First-principles data

Within HSE06 hybrid DFT, intermetallic Cs2TlBi in No. 225 is found to have a calculated bandgap energy of 0.44 eV.